Simulation summary

According to HSE06+SOC, Al0.125Ga0.875Sb/Al0.9375Ga0.0625As0.0625Sb0.9375, pseudomorphic on Al0.125Ga0.875Sb(001) has an Ec(Al0.9375Ga0.0625As0.0625Sb0.9375) - Ec(Al0.125Ga0.875Sb) of 0.373 eV, an Ev(Al0.125Ga0.875Sb) - Ev(Al0.9375Ga0.0625As0.0625Sb0.9375) of 0.401 eV, a computed band gap of Al0.125Ga0.875Sb of 0.711 eV and a computed band gap of Al0.9375Ga0.0625As0.0625Sb0.9375 of 1.48 eV.
According to HSE06+SOC, Zn0.1875Cd0.8125Se/Cd0.875Mg0.125S0.5Se0.5, pseudomorphic on InP(001) has an Ec(Cd0.875Mg0.125S0.5Se0.5) - Ec(Zn0.1875Cd0.8125Se) of 0.0924 eV, an Ev(Zn0.1875Cd0.8125Se) - Ev(Cd0.875Mg0.125S0.5Se0.5) of 0.343 eV, a computed band gap of Zn0.1875Cd0.8125Se of 1.46 eV and a computed band gap of Cd0.875Mg0.125S0.5Se0.5 of 1.89 eV.
At the HSE06+SOC level, Si0.59375Ge0.40625/Si0.78125Ge0.21875, pseudomorphic on Si0.5Ge0.5(001) shows an Ec(Si0.78125Ge0.21875) - Ec(Si0.59375Ge0.40625) of -0.158 eV, an Ev(Si0.59375Ge0.40625) - Ev(Si0.78125Ge0.21875) of 0.105 eV, a computed band gap of Si0.59375Ge0.40625 of 0.924 eV and a computed band gap of Si0.78125Ge0.21875 of 0.870 eV.
At the HSE06+SOC level, In0.1875Ga0.8125As/GaAs0.875P0.125 on GaAs(001) shows an Ec(GaAs0.875P0.125) - Ec(In0.1875Ga0.8125As) of 0.255 eV, an Ev(In0.1875Ga0.8125As) - Ev(GaAs0.875P0.125) of 0.112 eV, a computed band gap of In0.1875Ga0.8125As of 1.03 eV and a computed band gap of GaAs0.875P0.125 of 1.40 eV.
At the HSE06+SOC level, In0.9375Al0.0625As0.875Sb0.125/In0.6875Al0.0625Ga0.25As, pseudomorphic on GaSb(001) shows an Ec(In0.6875Al0.0625Ga0.25As) - Ec(In0.9375Al0.0625As0.875Sb0.125) of 0.00643 eV, an Ev(In0.9375Al0.0625As0.875Sb0.125) - Ev(In0.6875Al0.0625Ga0.25As) of 0.0365 eV, a computed band gap of In0.9375Al0.0625As0.875Sb0.125 of 0.250 eV and a computed band gap of In0.6875Al0.0625Ga0.25As of 0.293 eV.
According to HSE06+SOC, Al0.9375Ga0.0625Sb/In0.75Ga0.25As0.875Sb0.125 on AlSb(001) (remark: a layer has next to no gap) has an Ec(In0.75Ga0.25As0.875Sb0.125) - Ec(Al0.9375Ga0.0625Sb) of -1.43 eV, an Ev(Al0.9375Ga0.0625Sb) - Ev(In0.75Ga0.25As0.875Sb0.125) of -0.0347 eV, a computed band gap of Al0.9375Ga0.0625Sb of 1.50 eV and a computed band gap of In0.75Ga0.25As0.875Sb0.125 of 0.0281 eV.
At the HSE06+SOC level, In0.5625Al0.3125Ga0.125P/In0.125Ga0.875As0.9375P0.0625, pseudomorphic on GaP0.625Sb0.375(001) shows an Ec(In0.125Ga0.875As0.9375P0.0625) - Ec(In0.5625Al0.3125Ga0.125P) of -0.453 eV, an Ev(In0.5625Al0.3125Ga0.125P) - Ev(In0.125Ga0.875As0.9375P0.0625) of -0.618 eV, a computed band gap of In0.5625Al0.3125Ga0.125P of 2.20 eV and a computed band gap of In0.125Ga0.875As0.9375P0.0625 of 1.13 eV.
According to HSE06+SOC, Zn0.1875Cd0.8125Se/Zn0.375Cd0.25Mg0.375Se on CdS0.125Se0.875(001) has an Ec(Zn0.375Cd0.25Mg0.375Se) - Ec(Zn0.1875Cd0.8125Se) of 0.545 eV, an Ev(Zn0.1875Cd0.8125Se) - Ev(Zn0.375Cd0.25Mg0.375Se) of 0.171 eV, a computed band gap of Zn0.1875Cd0.8125Se of 1.46 eV and a computed band gap of Zn0.375Cd0.25Mg0.375Se of 2.18 eV.
According to a dielectric-dependent hybrid+SOC, Sr0.5Pb0.5HfO3/PbHfO3, pseudomorphic on PbHfO3(001) (remark: this method failed a lab check: barrier for electrons) has an Ec(PbHfO3) - Ec(Sr0.5Pb0.5HfO3) of -0.841 eV.
According to HSE06+SOC, In0.875Ga0.125As0.75Sb0.25/In0.9375Ga0.0625As, pseudomorphic on InAs(001) has an Ec(In0.9375Ga0.0625As) - Ec(In0.875Ga0.125As0.75Sb0.25) of -0.0897 eV, an Ev(In0.875Ga0.125As0.75Sb0.25) - Ev(In0.9375Ga0.0625As) of 0.264 eV, a computed band gap of In0.875Ga0.125As0.75Sb0.25 of 0.103 eV and a computed band gap of In0.9375Ga0.0625As of 0.277 eV.
At the a dielectric-dependent hybrid+SOC level, Sr0.5Pb0.5HfO3/SrHfO3, pseudomorphic on Sr0.5Pb0.5HfO3(001) (remark: this method failed a lab check: barrier for electrons) shows an Ec(SrHfO3) - Ec(Sr0.5Pb0.5HfO3) of 0.953 eV.
At the HSE06+SOC level, Cd0.0625Zn0.9375O/Mg0.125Zn0.875O on Mg0.25Zn0.75O(0001) shows an Ec(Mg0.125Zn0.875O) - Ec(Cd0.0625Zn0.9375O) of 0.318 eV, a computed band gap of Cd0.0625Zn0.9375O of 2.29 eV and a computed band gap of Mg0.125Zn0.875O of 2.74 eV.
According to a dielectric-dependent hybrid+SOC, PbHfO3/PbHf0.5Ti0.5O3, pseudomorphic on KTaO3(001) (remark: this method failed a lab check: barrier for electrons) has an Ec(PbHf0.5Ti0.5O3) - Ec(PbHfO3) of 0.351 eV.
According to HSE06+SOC, Hg0.6875Cd0.0625Mg0.25S0.6875Te0.3125/Hg0.0625Zn0.9375Te, pseudomorphic on ZnTe(110) has an Ec(Hg0.0625Zn0.9375Te) - Ec(Hg0.6875Cd0.0625Mg0.25S0.6875Te0.3125) of 1.54 eV, an Ev(Hg0.6875Cd0.0625Mg0.25S0.6875Te0.3125) - Ev(Hg0.0625Zn0.9375Te) of -0.467 eV, a computed band gap of Hg0.6875Cd0.0625Mg0.25S0.6875Te0.3125 of 0.714 eV and a computed band gap of Hg0.0625Zn0.9375Te of 1.78 eV.
According to HSE06+SOC, Ge/Si0.09375Ge0.875Sn0.03125, pseudomorphic on Ge(001) has an Ec(Si0.09375Ge0.875Sn0.03125) - Ec(Ge) of -0.00920 eV, an Ev(Ge) - Ev(Si0.09375Ge0.875Sn0.03125) of 0.0253 eV, a computed band gap of Ge of 0.716 eV and a computed band gap of Si0.09375Ge0.875Sn0.03125 of 0.732 eV.
According to HSE06+SOC, In0.75Al0.1875Ga0.0625As/In0.75Al0.1875Ga0.0625As0.75Sb0.25, pseudomorphic on InAs(001) has an Ec(In0.75Al0.1875Ga0.0625As0.75Sb0.25) - Ec(In0.75Al0.1875Ga0.0625As) of 0.0694 eV, an Ev(In0.75Al0.1875Ga0.0625As) - Ev(In0.75Al0.1875Ga0.0625As0.75Sb0.25) of -0.177 eV, a computed band gap of In0.75Al0.1875Ga0.0625As of 0.559 eV and a computed band gap of In0.75Al0.1875Ga0.0625As0.75Sb0.25 of 0.451 eV.
At the HSE06+SOC level, In0.1875Ga0.8125Sb/In0.375Al0.625As0.5Sb0.5, pseudomorphic on In0.25Al0.75Sb(001) shows an Ec(In0.375Al0.625As0.5Sb0.5) - Ec(In0.1875Ga0.8125Sb) of 0.298 eV, an Ev(In0.1875Ga0.8125Sb) - Ev(In0.375Al0.625As0.5Sb0.5) of 0.406 eV, a computed band gap of In0.1875Ga0.8125Sb of 0.232 eV and a computed band gap of In0.375Al0.625As0.5Sb0.5 of 0.937 eV.
According to HSE06+SOC, Al0.125Ga0.875As/In0.125Al0.3125Ga0.5625As0.8125P0.1875, pseudomorphic on GaAs(001) has an Ec(In0.125Al0.3125Ga0.5625As0.8125P0.1875) - Ec(Al0.125Ga0.875As) of 0.177 eV, an Ev(Al0.125Ga0.875As) - Ev(In0.125Al0.3125Ga0.5625As0.8125P0.1875) of 0.150 eV, a computed band gap of Al0.125Ga0.875As of 1.44 eV and a computed band gap of In0.125Al0.3125Ga0.5625As0.8125P0.1875 of 1.77 eV.
According to HSE06+SOC, Al0.375Ga0.625As0.125Sb0.875/Al0.0625Ga0.9375Sb, pseudomorphic on In0.0625Ga0.9375Sb(001) has an Ec(Al0.0625Ga0.9375Sb) - Ec(Al0.375Ga0.625As0.125Sb0.875) of -0.186 eV, an Ev(Al0.375Ga0.625As0.125Sb0.875) - Ev(Al0.0625Ga0.9375Sb) of -0.164 eV, a computed band gap of Al0.375Ga0.625As0.125Sb0.875 of 0.941 eV and a computed band gap of Al0.0625Ga0.9375Sb of 0.591 eV.
According to HSE06+SOC, GaAs0.8125Sb0.1875/In0.1875Al0.1875Ga0.625As, pseudomorphic on In0.1875Al0.1875Ga0.625As(001) has an Ec(In0.1875Al0.1875Ga0.625As) - Ec(GaAs0.8125Sb0.1875) of 0.0391 eV, an Ev(GaAs0.8125Sb0.1875) - Ev(In0.1875Al0.1875Ga0.625As) of 0.310 eV, a computed band gap of GaAs0.8125Sb0.1875 of 0.936 eV and a computed band gap of In0.1875Al0.1875Ga0.625As of 1.29 eV.
Measurements on the interface of ZnSe with GaAs find a conduction band offset of 0.26 eV (in size, (001) face, ZnSe on GaAs(001), Zn-rich interface, photoemission). At the HSE06+SOC level, ZnSe/GaAs on GaAs(110) (remark: this method failed a lab check: barrier for electrons) shows an Ec(GaAs) - Ec(ZnSe) of -0.0570 eV.
According to HSE06+SOC, In0.0625Al0.9375N/AlN on In0.0625Al0.9375N(0001) has an Ec(AlN) - Ec(In0.0625Al0.9375N) of 0.457 eV, a computed band gap of In0.0625Al0.9375N of 4.95 eV and a computed band gap of AlN of 5.45 eV.
At the HSE06+SOC level, ZnO/Cd0.25Zn0.75O, pseudomorphic on ZnO(10−10) shows an Ec(Cd0.25Zn0.75O) - Ec(ZnO) of -0.520 eV, a computed band gap of ZnO of 2.47 eV and a computed band gap of Cd0.25Zn0.75O of 1.92 eV.
Experiment gives the interface of GaN with Al0.25Ga0.75N a conduction band offset of 0.36 eV (in size). At the HSE06+SOC level, Al0.25Ga0.75N/GaN, pseudomorphic on ZnO(10−10) shows an Ec(GaN) - Ec(Al0.25Ga0.75N) of -0.236 eV, a computed band gap of Al0.25Ga0.75N of 3.43 eV and a computed band gap of GaN of 3.05 eV.
According to HSE06+SOC, CdS0.75Te0.25/In0.375Al0.3125Ga0.3125As on InP(110) (remark: this method failed a lab check: barrier for electrons) has an Ec(In0.375Al0.3125Ga0.3125As) - Ec(CdS0.75Te0.25) of 0.251 eV.
According to HSE06+SOC, ZnSe0.6875Te0.3125/Hg0.0625Mg0.9375S, pseudomorphic on ZnSe(001) has an Ec(Hg0.0625Mg0.9375S) - Ec(ZnSe0.6875Te0.3125) of 0.0444 eV, an Ev(ZnSe0.6875Te0.3125) - Ev(Hg0.0625Mg0.9375S) of 1.93 eV, a computed band gap of ZnSe0.6875Te0.3125 of 1.83 eV and a computed band gap of Hg0.0625Mg0.9375S of 3.81 eV.
At the HSE06+SOC level, Al0.125Ga0.875As/In0.1875Ga0.8125As, pseudomorphic on GaAs(001) shows an Ec(In0.1875Ga0.8125As) - Ec(Al0.125Ga0.875As) of -0.255 eV, an Ev(Al0.125Ga0.875As) - Ev(In0.1875Ga0.8125As) of -0.149 eV, a computed band gap of Al0.125Ga0.875As of 1.44 eV and a computed band gap of In0.1875Ga0.8125As of 1.03 eV.
At the HSE06+SOC level, InP/In0.75Ga0.25As0.0625P0.9375, pseudomorphic on In0.75Ga0.25As0.0625P0.9375(001) shows an Ec(In0.75Ga0.25As0.0625P0.9375) - Ec(InP) of 0.0444 eV, an Ev(InP) - Ev(In0.75Ga0.25As0.0625P0.9375) of 0.0302 eV, a computed band gap of InP of 1.41 eV and a computed band gap of In0.75Ga0.25As0.0625P0.9375 of 1.48 eV.
According to HSE06+SOC, Hg0.25Cd0.75Te/CdSe0.1875Te0.8125 on Cd0.625Mg0.375Te(001) has an Ec(CdSe0.1875Te0.8125) - Ec(Hg0.25Cd0.75Te) of 0.151 eV, an Ev(Hg0.25Cd0.75Te) - Ev(CdSe0.1875Te0.8125) of 0.196 eV, a computed band gap of Hg0.25Cd0.75Te of 0.801 eV and a computed band gap of CdSe0.1875Te0.8125 of 1.15 eV.
According to a dielectric-dependent hybrid+SOC, β-Al0.75Ga1.25O3/β-Al0.75In0.25GaO3, pseudomorphic on β-AlGaO3(−201) has an Ec(β-Al0.75In0.25GaO3) - Ec(β-Al0.75Ga1.25O3) of -0.124 eV, a computed band gap of β-Al0.75Ga1.25O3 of 5.99 eV and a computed band gap of β-Al0.75In0.25GaO3 of 5.64 eV.
At the HSE06+SOC level, Zn0.375Cd0.625Se/Hg0.125Zn0.4375Cd0.3125Mg0.125Se, pseudomorphic on CdS0.375Se0.625(001) shows an Ec(Hg0.125Zn0.4375Cd0.3125Mg0.125Se) - Ec(Zn0.375Cd0.625Se) of -0.00511 eV, an Ev(Zn0.375Cd0.625Se) - Ev(Hg0.125Zn0.4375Cd0.3125Mg0.125Se) of -0.0427 eV, a computed band gap of Zn0.375Cd0.625Se of 1.57 eV and a computed band gap of Hg0.125Zn0.4375Cd0.3125Mg0.125Se of 1.52 eV.
Experimentally, the interface of AlSb with InAs has a conduction band offset of 1.35 eV (AlSb's edge is the higher, InAs Gamma minimum to AlSb X minima). Experimentally, the interface of InAs with AlSb has a valence band offset of 0.11 eV (AlSb's edge is the higher, 300 K). According to HSE06+SOC, InAs/AlSb on In0.046Al0.954Sb(110) has an Ec(AlSb) - Ec(InAs) of 1.57 eV, an Ev(InAs) - Ev(AlSb) of -0.140 eV, a computed band gap of InAs of 0.100 eV and a computed band gap of AlSb of 1.53 eV.